Computed values

formula & symmetry & case & functional & result & experimental value \\
\hline
Li2MnGeO5 & P4/nmm, tetragonal & - & PBE+U & lattice constant a 6.546 Å; lattice constant c 4.521 Å & - \\
Pb2TiSnO6 & Pmm2, orthorhombic & biaxial ε_∥ = +2.4%, (001) plane & PBEsol & lattice constant a 4.093 Å; lattice constant b 8.119 Å; lattice constant c 4.051 Å; density 8.349 g/cm³; mean distance to the nearest neighbour 2.057 Å; shortest distance from O to its first shell of neighbours 1.768 Å & - \\
SC16 GaAs & Pa-3, cubic & biaxial ε_∥ = -1.5%, (111) plane & LDA & lattice constant a 6.844 Å; density 5.997 g/cm³; mean distance to the nearest neighbour 2.411 Å; shortest distance from As to its first shell of neighbours 2.409 Å; longest distance from As to its first shell of neighbours 2.475 Å; strain normal to the (111) plane 0.949 % & unstrained GaAs (zincblende, F-43m): density = 5.32 g/cm³ (300 K) \\
Ge2SnSiO8 & P1, triclinic & - & PBEsol & lattice constant a 5.174 Å; lattice constant b 5.217 Å; lattice constant c 8.749 Å; density 3.391 g/cm³; mean distance to the nearest neighbour 1.716 Å; shortest distance from Sn to its first shell of neighbours 1.934 Å & - \\
SnReSe4 & P3m1, trigonal & 0.5 GPa & rev-vdW-DF2 & lattice constant a 3.683 Å; lattice constant c 11.85 Å; density 7.407 g/cm³; mean distance to the nearest neighbour 2.628 Å & - \\
WReS2Te2 & P-6m2, hexagonal & - & PBE+D3(BJ) & lattice constant a 3.378 Å; lattice constant c 12.64 Å; density 9.164 g/cm³; mean distance to the nearest neighbour 2.557 Å & - \\
FeNiP2Br2 & Pm, monoclinic & biaxial ε_∥ = -1.2%, (001) plane & PBEsol & lattice constant a 5.211 Å; lattice constant b 3.346 Å; lattice constant c 5.646 Å; density 5.677 g/cm³; mean distance to the nearest neighbour 2.254 Å; shortest distance from P to its first shell of neighbours 2.146 Å & - \\
InP & - & - & PBE & lattice constant a 5.959 Å; density 4.577 g/cm³; mean distance to the nearest neighbour 2.580 Å; shortest distance from P to its first shell of neighbours 2.580 Å; longest distance from P to its first shell of neighbours 2.580 Å & a = 5.869 Å (zincblende, table headed low temperature), density = 4.79 g/cm³ (300 K) \\
NaLaTi2O6 & Amm2, orthorhombic & - & PBEsol & lattice constant a 7.792 Å; lattice constant b 5.446 Å; lattice constant c 5.446 Å; density 5.081 g/cm³; mean distance to the nearest neighbour 2.073 Å; shortest distance from Na to its first shell of neighbours 2.707 Å & - \\
YGaAlN3 & P2_1, monoclinic & under uniaxial strain of +2.4% in the [010] direction & PBE & lattice constant a 5.814 Å; lattice constant b 5.349 Å; lattice constant c 5.874 Å; density 4.765 g/cm³; mean distance to the nearest neighbour 1.976 Å; shortest distance from N to its first shell of neighbours 1.897 Å & - \\
Ba2ZrTiO6 & P4/mmm & - & PBEsol & lattice constant a 5.747 Å; lattice constant c 4.100 Å; density 6.251 g/cm³; mean distance to the nearest neighbour 2.173 Å; shortest distance from O to its first shell of neighbours 1.967 Å; longest distance from O to its first shell of neighbours 2.097 Å & - \\
In2PI & P3m1 & at 6 GPa & PBE+D3(BJ) & lattice constant a 3.942 Å; lattice constant c 22.07 Å; density 6.503 g/cm³; mean distance to the nearest neighbour 2.797 Å; shortest distance from In to its first shell of neighbours 2.449 Å; longest distance from In to its first shell of neighbours 3.130 Å & - \\
wurtzite HgTe & - & biaxial ε_∥ = +0.75%, (11-20) plane & LDA & lattice constant a 4.574 Å; lattice constant c 7.537 Å; density 8.045 g/cm³; mean distance to the nearest neighbour 2.799 Å; shortest distance from Hg to its first shell of neighbours 2.799 Å; longest distance from Hg to its first shell of neighbours 2.809 Å & unstrained HgTe (F-43m): density = 8.079 g/cm³ (single crystal, 290 K) \\
Nb4CN3 & Imm2, orthorhombic & under uniaxial strain of +1.2% in the [010] direction & PBEsol & lattice constant a 2.951 Å; lattice constant b 11.52 Å; lattice constant c 5.108 Å; density 8.138 g/cm³; mean distance to the nearest neighbour 2.227 Å; shortest distance from C to its first shell of neighbours 2.224 Å & - \\
FePt3Ni2 & Pmmm & +0.5% biaxial strain in the (001) plane & PBE & lattice constant a 2.731 Å; lattice constant b 3.696 Å; lattice constant c 16.28 Å; density 15.33 g/cm³; mean distance to the nearest neighbour 2.656 Å; shortest distance from Ni to its first shell of neighbours 2.652 Å & - \\
TaPtGe & P4/nmm, tetragonal & - & r2SCAN & lattice constant a 3.923 Å; lattice constant c 6.637 Å; density 14.59 g/cm³; mean distance to the nearest neighbour 2.616 Å; shortest distance from Ta to its first shell of neighbours 2.774 Å; longest distance from Ta to its first shell of neighbours 2.879 Å & - \\